Calculated properties

| Crystal | System | Functional | Remark | Result |
|---|---|---|---|---|
| amorphous indium gallium zinc oxide with an atomic ratio of In:Ga:Zn = 4:2:3 | hydroxyl's O at interstitial H (charge +1) | HSE06 on r2SCAN geometries | such values missed their lab check; a learned potential made the glass; some sites aren't minima in HSE06; some sites include a lasting rearrangement of the glass | mean absolute nuclear quadrupole coupling constant C_Q of oxygen-17 across 24 sites 5.27 MHz; ¹⁷O NMR quadrupolar coupling magnitude abs(C_Q), lowest of 24 sites 3.23 MHz; maximum absolute nuclear quadrupole coupling constant C_Q of oxygen-17 among 24 sites 6.84 MHz; 1σ scatter of absolute ¹⁷O C_Q values over 24 sites 1.06 MHz; average absolute quadrupolar coupling constant C_Q of O-17, 4 sites bonded to 3 In 5.83 MHz |
| amorphous In-Zn oxide (In:Zn = 1:2) | O atom (of those within 4 Å) whose 1s level changes most at an O vacancy holding two H (charge 0) | DFT-r2SCAN | such values missed their lab check; a learned potential made the glass; some sites include a lasting rearrangement of the glass | mean absolute nuclear quadrupole coupling constant C_Q of oxygen-17 across 8 sites 3.62 MHz; ¹⁷O NMR quadrupolar coupling magnitude abs(C_Q), lowest of 8 sites 1.64 MHz; maximum absolute nuclear quadrupole coupling constant C_Q of oxygen-17 among 8 sites 5.68 MHz; 1σ scatter of absolute ¹⁷O C_Q values over 8 sites 1.26 MHz; average absolute ¹⁷O quadrupole coupling constant C_Q for the 3 sites where O is bonded to 2 In and 1 Zn 4.28 MHz; average absolute ¹⁷O quadrupole coupling constant C_Q for the 3 sites where O is bonded to 2 In and 2 Zn 2.81 MHz |
| amorphous Ga-Zn oxide (Ga:Zn = 1:1) | O atom (of those within 4 Å) whose 1s level changes most at an O vacancy holding one H (charge +1) | HSE06 on r2SCAN geometries | such values missed their lab check; a learned potential made the glass; some sites include a lasting rearrangement of the glass | average absolute quadrupolar coupling constant C_Q of O-17, 4 sites bonded to 3 Ga 5.27 MHz; average absolute ¹⁷O quadrupole coupling constant C_Q for the 4 sites where O is bonded to 1 Ga and 2 Zn 5.22 MHz |